Computed values

Compound & Symmetry & Functional & Net magnetic moment [μB/atom] \\
\hline
Cs2O & Pn-3m & PBE & 0.00 \\